Computed values

1. MoNiO₆Sr₂ [I4/m, #87], +1% [100] uniaxial strain: DFT-PBEsol (remark: doubtful) hole mass (harmonic mean over directions) 0.665 m_e
2. KLaO₆Ti₂ [Fm3̄m, #225]: DFT (LDA) (remark: doubtful) hole mass (harmonic mean over directions) 1.190 m_e
3. CdO₃Si [R32, #155], lattice fixed to that of ZnSiO₃: WC hole mass (harmonic mean over directions) 1.152 m_e
4. Ge₅N₈Si [Pm, #6], biaxially strained by +1.5% in the (010) plane, cell otherwise fixed: BLYP (remark: doubtful) hole mass (harmonic mean over directions) 3.654 m_e
5. Al₃As₂Ga₃Sb₄ [Cm, #8], under biaxial strain of -0.8% in the (100) plane: DFT-PBEsol hole mass (harmonic mean over directions) 0.146 m_e, energy relative to the unstrained cell 1.440 meV/atom, mean in-plane stress, positive in tension -0.998 GPa
6. γ-Ag₃IS: rSCAN hole mass (harmonic mean over directions) 1.179 m_e
7. rock-salt NaBr [Fm-3m]: DFT-PBE hole mass (harmonic mean over directions) 0.993 m_e
8. Pb2ZrHfO6 [Pmm2], -1% biaxial strain in the (001) plane: rSCAN (remark: doubtful) hole mass (harmonic mean over directions) 0.577 m_e
9. SSe₃W₂, two-dimensional (2D) nanosheet, +2% in-plane biaxial strain: DFT-PBEsol (remark: doubtful) hole mass (harmonic mean over directions) 0.413 m_e
10. Ge₄SeSnTe₄ [Cm, #8], under biaxial strain of -3% in the (100) plane: r2SCAN+rVV10 (remark: doubtful: the gap is so narrow that the bands may be inverted) hole mass (harmonic mean over directions) 0.159 m_e
11. GaO₃Sc [R3c, #161]: PW91 (remark: doubtful) hole mass (harmonic mean over directions) 1.958 m_e
12. In3GaP4 [P-43m]: PBE+D3(BJ)+SOC hole mass (harmonic mean over directions) 0.125 m_e